{"formula": "Si(111), with one CH3 on each top Si atom", "case": "recoil ejection of H from the surface, T = 0 K, cell area A = 1.15 nm², outward recoil ⊥ surface, outermost H bound to 1 surface C", "xc": "r²SCAN+rVV10 on r²SCAN geometries", "remark": "the same calculation in r2SCAN missed its lab check on differences between elements' cohesive energies", "frozen-atom removal energy (to take neutral H far away with every atom frozen) [eV]": 4.64}